[r2SCAN+rVV10] Ba1 P2 (Pc, no. 7): n(Ba 5p) per atom summed over filled states = 6.0, occupied Ba 5p band centre relative to the VBM = -13.49 eV, n(P 3p) per atom summed over filled states = 4.0, occupied P 3p band centre relative to the VBM = -3.23 eV
[DFT-r2SCAN] Ca5 F1 O12 V3 (P6_3/m, no. 176): n(V 3d) per atom summed over filled states = 3.0, occupied V 3d band centre relative to the VBM = -2.77 eV, n(O 2p) per atom summed over filled states = 5.0, occupied O 2p band centre relative to the VBM = -1.66 eV, n(F 2p) per atom summed over filled states = 5.8, occupied F 2p band centre relative to the VBM = -2.45 eV
[r2SCAN+U] Cu1 F4 Sr1 (Cmc2_1, no. 36): n(Cu 3d) per atom summed over filled states = 9.1, occupied Cu 3d band centre relative to the VBM = -2.92 eV, n(F 2p) per atom summed over filled states = 5.8, occupied F 2p band centre relative to the VBM = -2.90 eV
[DFT-r2SCAN] Ta4MnGe (P4/mcc): n(Ge 4p) per atom summed over filled states = 3.1, Ge 4p-band center vs. EF (occupied states) = -4.18 eV
[r2SCAN+rVV10] Cl2 F4 Rb2 Te1 (I4/mmm, no. 139): n(Cl 3p) per atom summed over filled states = 5.5, occupied Cl 3p band centre relative to the VBM = -2.19 eV, n(F 2p) per atom summed over filled states = 5.6, occupied F 2p band centre relative to the VBM = -3.95 eV
[DFT-r2SCAN] In3 La3 Pb2 Rh1 (P-62m, no. 189): n(La 5d) per atom summed over filled states = 2.1, La 5d-band center vs. EF (occupied states) = -2.11 eV, n(La 4f) per atom summed over filled states = 0.1, La 4f-band center vs. EF (occupied states) = -1.63 eV, n(Rh 4d) per atom summed over filled states = 8.3, Rh 4d-band center vs. EF (occupied states) = -2.35 eV
[r2SCAN+U+rVV10] Br5 In3 Mn1 (I4/mcm, no. 140): n(Mn 3d) per atom summed over filled states = 5.2, occupied Mn 3d band centre relative to the VBM = -4.37 eV, n(In 5s) per atom summed over filled states = 1.9, occupied In 5s band centre relative to the VBM = -2.91 eV, n(In 5p) per atom summed over filled states = 0.9, n(Br 4p) per atom summed over filled states = 5.4
[DFT-r2SCAN] Ba1 Bi1 In1 O6 Sr1 (F-43m, no. 216): n(In 5s) per atom summed over filled states = 0.5, occupied In 5s band centre relative to the VBM = -5.63 eV, n(In 5p) per atom summed over filled states = 0.7, occupied In 5p band centre relative to the VBM = -3.12 eV, n(O 2p) per atom summed over filled states = 5.1, occupied O 2p band centre relative to the VBM = -1.55 eV
[r2SCAN+rVV10] Br4 Cs1 K1 Pd1 (Pmmm, no. 47): n(Br 4p) per atom summed over filled states = 5.5, occupied Br 4p band centre relative to the VBM = -1.85 eV
[DFT-r2SCAN] Ag1 Pd5 Sc2 (Pbam, no. 55): n(Sc 3d) per atom summed over filled states = 1.7, Sc 3d-band center vs. EF (occupied states) = -2.70 eV, n(Pd 4d) per atom summed over filled states = 9.4, Pd 4d-band center vs. EF (occupied states) = -2.92 eV, n(Ag 4d) per atom summed over filled states = 9.8, Ag 4d-band center vs. EF (occupied states) = -4.98 eV
[DFT-r2SCAN] Cr2 Mn10 Y1 (Cmcm, no. 63): n(Y 4d) per atom summed over filled states = 2.4, Y 4d-band center vs. EF (occupied states) = -2.02 eV, n(Cr 3d) per atom summed over filled states = 5.1, Cr 3d-band center vs. EF (occupied states) = -2.39 eV, n(Mn 3d) per atom summed over filled states = 5.6, Mn 3d-band center vs. EF (occupied states) = -3.06 eV
[DFT-r2SCAN] Hf4 Ru5 Zr1 (P4/mmm, no. 123): n(Hf 5d) per atom summed over filled states = 2.8, Hf 5d-band center vs. EF (occupied states) = -3.12 eV, n(Zr 4d) per atom summed over filled states = 2.9, Zr 4d-band center vs. EF (occupied states) = -3.01 eV, n(Ru 4d) per atom summed over filled states = 7.4, Ru 4d-band center vs. EF (occupied states) = -2.91 eV
[DFT-r2SCAN] Cu5Ga4 (P-1): n(Cu 3d) per atom summed over filled states = 9.7, Cu 3d-band center vs. EF (occupied states) = -3.70 eV, n(Ga 4s) per atom summed over filled states = 1.2, Ga 4s-band center vs. EF (occupied states) = -7.09 eV, n(Ga 4p) per atom summed over filled states = 2.6, Ga 4p-band center vs. EF (occupied states) = -4.53 eV
[DFT-r2SCAN] Au4 Sn4 Zr3 (I-42m, no. 121): n(Sn 5p) per atom summed over filled states = 3.1, occupied Sn 5p band centre relative to the VBM = -2.60 eV
[DFT-r2SCAN] Ge2 Pd7 Zr1 (I4/mmm, no. 139): n(Zr 4d) per atom summed over filled states = 2.7, Zr 4d-band center vs. EF (occupied states) = -3.36 eV, n(Pd 4d) per atom summed over filled states = 9.3, Pd 4d-band center vs. EF (occupied states) = -3.56 eV, n(Ge 4s) per atom summed over filled states = 1.4, Ge 4s-band center vs. EF (occupied states) = -9.48 eV
[r2SCAN+rVV10] B1 Cs2 Ga1 Se4 (C2, no. 5): n(Se 4p) per atom summed over filled states = 4.6, occupied Se 4p band centre relative to the VBM = -1.93 eV
[r2SCAN+rVV10] Ag3 Ba2 Te4 (Cmce, no. 64): n(Ag 4d) per atom summed over filled states = 9.9, Ag 4d-band center vs. EF (occupied states) = -4.56 eV, n(Ba 5p) per atom summed over filled states = 6.0, Ba 5p-band center vs. EF (occupied states) = -13.85 eV, n(Te 5s) per atom summed over filled states = 1.9, Te 5s-band center vs. EF (occupied states) = -11.26 eV
[r2SCAN+rVV10] Bi1 La1 Na2 Se4 (P2/m, no. 10): n(La 5d) per atom summed over filled states = 1.8, n(La 4f) per atom summed over filled states = 0.2, occupied La 4f band centre relative to the VBM = -0.95 eV, n(Bi 6s) per atom summed over filled states = 2.0, occupied Bi 6s band centre relative to the VBM = -9.86 eV, n(Bi 6p) per atom summed over filled states = 2.2
[DFT-r2SCAN] Y2PdN2 (I4/mmm): n(Y 4d) per atom summed over filled states = 1.5, Y 4d-band center vs. EF (occupied states) = -2.97 eV, n(Pd 4d) per atom summed over filled states = 9.1, Pd 4d-band center vs. EF (occupied states) = -3.02 eV, n(N 2p) per atom summed over filled states = 4.2, N 2p-band center vs. EF (occupied states) = -3.02 eV
[DFT-r2SCAN] U3Si (I4/mcm): n(U 6d) per atom summed over filled states = 2.7, U 6d-band center vs. EF (occupied states) = -2.38 eV, n(U 5f) per atom summed over filled states = 3.0, U 5f-band center vs. EF (occupied states) = -0.95 eV, n(Si 3p) per atom summed over filled states = 2.2, Si 3p-band center vs. EF (occupied states) = -2.78 eV
[DFT-r2SCAN] kesterite-type Cu2ZnSnSe4: n(Sn 5p) per atom summed over filled states = 2.0, n(Se 4p) per atom summed over filled states = 4.8, occupied Se 4p band centre relative to the VBM = -3.75 eV
[DFT-r2SCAN] Sc9ZrAl2 (P4/mmm): n(Sc 3d) per atom summed over filled states = 1.8, Sc 3d-band center vs. EF (occupied states) = -0.97 eV, n(Zr 4d) per atom summed over filled states = 3.4, Zr 4d-band center vs. EF (occupied states) = -0.87 eV, n(Al 3p) per atom summed over filled states = 2.8, Al 3p-band center vs. EF (occupied states) = -1.79 eV
[DFT-r2SCAN] Am1 O4 Sb1 (P2_1/c, no. 14): n(Sb 5p) per atom summed over filled states = 1.1, occupied Sb 5p band centre relative to the VBM = -6.66 eV, n(O 2p) per atom summed over filled states = 4.9, occupied O 2p band centre relative to the VBM = -4.28 eV
[DFT-r2SCAN] TlGa(SeO4)2 (C2/m): n(Tl 6s) per atom summed over filled states = 2.0, occupied Tl 6s band centre relative to the VBM = -1.51 eV, n(Tl 6p) per atom summed over filled states = 0.4, occupied Tl 6p band centre relative to the VBM = -2.55 eV, n(Ga 4s) per atom summed over filled states = 0.5, occupied Ga 4s band centre relative to the VBM = -7.38 eV
[DFT-r2SCAN] Ag1 Mg6 Sn1 (P-6m2, no. 187): n(Ag 4d) per atom summed over filled states = 9.9, Ag 4d-band center vs. EF (occupied states) = -5.20 eV, n(Sn 5s) per atom summed over filled states = 1.8, Sn 5s-band center vs. EF (occupied states) = -7.69 eV, n(Sn 5p) per atom summed over filled states = 4.2, Sn 5p-band center vs. EF (occupied states) = -3.14 eV
[DFT-r2SCAN] Cs1 O8 S2 Tl1 (P-3, no. 147): n(S 3p) per atom summed over filled states = 1.2, occupied S 3p band centre relative to the VBM = -5.76 eV, n(O 2p) per atom summed over filled states = 4.9, occupied O 2p band centre relative to the VBM = -2.60 eV
[DFT-r2SCAN] Eu1 Lu2 O4 (Pnma, no. 62): n(Lu 4f) per atom summed over filled states = 14, occupied Lu 4f band centre relative to the VBM = -5.10 eV, n(O 2p) per atom summed over filled states = 4.9, occupied O 2p band centre relative to the VBM = -5.43 eV
[DFT-r2SCAN] Sc3Mg3Co (Fd-3m): n(Sc 3d) per atom summed over filled states = 1.9, Sc 3d-band center vs. EF (occupied states) = -1.39 eV, n(Co 3d) per atom summed over filled states = 8.0, Co 3d-band center vs. EF (occupied states) = -1.89 eV
[r2SCAN+U] La3 Np2 O10 (P-1, no. 2): n(Np 5f) per atom summed over filled states = 3.5, occupied Np 5f band centre relative to the VBM = -1.77 eV, n(O 2p) per atom summed over filled states = 4.6, occupied O 2p band centre relative to the VBM = -2.57 eV
[DFT-r2SCAN] Mg2 Zn5 (Ibam, no. 72): n(Zn 3d) per atom summed over filled states = 10, Zn 3d-band center vs. EF (occupied states) = -7.85 eV
[r2SCAN+rVV10] Sc2 Te1 (C2/m, no. 12): n(Sc 3d) per atom summed over filled states = 1.9, Sc 3d-band center vs. EF (occupied states) = -1.41 eV, n(Te 5s) per atom summed over filled states = 1.7, Te 5s-band center vs. EF (occupied states) = -12.26 eV, n(Te 5p) per atom summed over filled states = 4.6, Te 5p-band center vs. EF (occupied states) = -3.92 eV
[r2SCAN+U] LiFe(SeO4)Cl (P21/m): n(Fe 3d) per atom summed over filled states = 6.2, occupied Fe 3d band centre relative to the VBM = -3.29 eV, n(Se 4p) per atom summed over filled states = 1.4, occupied Se 4p band centre relative to the VBM = -7.16 eV, n(Cl 3p) per atom summed over filled states = 5.7, occupied Cl 3p band centre relative to the VBM = -2.69 eV